Calculated properties

Calculations on SrCaHfRuO6 (space group F-43m) with PBEsol yield a net moment of 0.2 μB/atom. Calculations on Co3Ge2 (space group P-6m2) with r²SCAN yield a net moment of 0.6 μB/atom. Calculations on Nb4MnAs (space group P4/mcc) with PBE yield a net moment of 0.0 μB/atom. In experiments on Fe0.5Ni0.5 (alloy, Fm-3m) at ambient pressure, the saturation moment per atom is 1.56 μB (single crystal, 300 K, disordered, volume magnetization). With PW91, we obtain for tetrataenite (NiFe) (at p = 20 GPa) a net moment of 1.6 μB/atom.